DFT results

bare W(110), one impact of a neutral 50 eV Ar atom, incident along the normal, aimed at a point 0.1 Å from the highest W atom, on a line that passes 0.10 Å from W at the top and 1.48 Å from W 2.1 Å below the top, slab at 0 K, at the moment of the greatest force on the projectile by r2SCAN+rVV10 on r2SCAN geometries (remark: not checked against measurements; one trajectory, not a mean) → potential energy (relative to the slab at rest and the projectile far away) 41.75 eV
uncovered Pt(111) substrate, one impact of a neutral 4 eV Xe atom, target at 0 K, bombarded at 45° to the normal, line of incidence 1.17 and 1.94 Å from two Pt atoms in the top surface plane, when the incident particle experiences the largest force by PBEsol on r2SCAN geometries (remark: not checked against measurements; one trajectory, not a mean) → potential energy (relative to the slab at rest and the projectile far away) 1.32 eV
uncovered Ru(0001) substrate, one impact of a neutral 25 eV F atom, 0° off normal, aimed 0.1 Å from the uppermost Ru, initial line of flight 0.10 Å from top Ru and 1.48 Å from Ru at depth 2.0 Å, T_sub = 0 K, at the time step with the largest force on the projectile by RPBE on r2SCAN geometries (remark: not checked against measurements; one trajectory, not a mean) → potential energy (relative to the slab at rest and the projectile far away) 21.55 eV
free sheet of graphene, one impact of a neutral 25 eV Ar atom, incident along the normal, on a line that passes 1.10 Å from C at the top and 1.11 Å from C at the top, slab at 0 K, at the moment of the greatest force on the projectile by RPBE on r2SCAN geometries (remark: not checked against measurements; one trajectory, not a mean) → potential energy (relative to the slab at rest and the projectile far away) 14.06 eV
Br-passivated 2×1 Si(100) surface with each dimer atom capped by a single Br, one impact of a neutral 25 eV Ar atom, incident along the normal, on a line that passes 0.53 Å from Si 2.5 Å below the top and 1.39 Å from Si 3.8 Å below the top, slab at 0 K, at the moment of the greatest force on the projectile by RPBE on r2SCAN geometries (remark: not checked against measurements; one trajectory, not a mean) → potential energy (relative to the slab at rest and the projectile far away) 13.58 eV
uncovered Cu(111) substrate, one impact of a neutral 25 eV Ar atom, incident along the normal, on a line that passes 0.71 Å from Cu at the top and 1.90 Å from Cu at the top, slab at 0 K, at the moment of the greatest force on the projectile by r2SCAN+rVV10 on r2SCAN geometries (remark: not checked against measurements; one trajectory, not a mean) → potential energy (relative to the slab at rest and the projectile far away) 13.66 eV
bare m-HfO2(-111) surface, one impact of a neutral 15 eV Ar atom, incident along the normal, aimed at a point 0.1 Å from the highest Hf atom, on a line that passes 1.69 Å from O at the top and 0.10 Å from Hf 0.9 Å below the top, slab at 0 K, at the moment of the greatest force on the projectile by RPBE on r2SCAN geometries (remark: not checked against measurements; one trajectory, not a mean) → potential energy (relative to the slab at rest and the projectile far away) 13.34 eV
Mo(110), with half a layer of O in threefold hollows (2×1), one impact of a neutral 25 eV Ar atom, incident along the normal, aimed at a point 0.1 Å from the highest Mo atom, on a line that passes 1.77 Å from O 1.1 Å above the top and 1.78 Å from O 1.1 Å above the top, slab at 0 K, at the moment of the greatest force on the projectile by r²SCAN (remark: not checked against measurements; one trajectory, not a mean) → potential energy (relative to the slab at rest and the projectile far away) 17.37 eV
a-SiO2 surface at a free OH coverage of 1.4 per nm², one impact of a neutral 15 eV Ar atom, incident along the normal, aimed at a point 0.1 Å from the middle of the widest gap between the top atoms, on a line that passes 0.78 Å from O 3.4 Å below the top and 1.48 Å from Si 3.7 Å below the top, slab at 0 K, at the moment of the greatest force on the projectile by r²SCAN (remark: not checked against measurements; one trajectory, not a mean; a learned potential made the glass) → potential energy (relative to the slab at rest and the projectile far away) 5.35 eV
monolayer of MoS2, one impact of a neutral 15 eV Ar atom, incident along the normal, aimed at a point 0.1 Å from the highest Mo atom, on a line that passes 1.77 Å from S at the top and 1.80 Å from S at the top, slab at 0 K, at the moment of the greatest force on the projectile by PBEsol on r2SCAN geometries (remark: not checked against measurements; one trajectory, not a mean) → potential energy (relative to the slab at rest and the projectile far away) 8.10 eV
Cl-terminated Si0.5Ge0.5(100)-(2×1) (one Cl per dimer atom), one impact of a neutral 25 eV Ar atom, incident along the normal, aimed at a point 0.1 Å from the middle of the widest gap between the top atoms, on a line that passes 1.85 Å from Ge 1.2 Å below the top and 0.23 Å from Ge 2.5 Å below the top, slab at 0 K, at the moment of the greatest force on the projectile by r2SCAN+rVV10 on r2SCAN geometries (remark: not checked against measurements; one trajectory, not a mean) → potential energy (relative to the slab at rest and the projectile far away) 17.47 eV
bare Ge(100), with buckled dimers (p(2×2)), one impact of a neutral 25 eV Ar atom, incident along the normal, on a line that passes 0.78 Å from Ge 3.0 Å below the top and 1.28 Å from Ge 4.4 Å below the top, slab at 0 K, at the moment of the greatest force on the projectile by r2SCAN+rVV10 on r2SCAN geometries (remark: not checked against measurements; one trajectory, not a mean) → potential energy (relative to the slab at rest and the projectile far away) 13.20 eV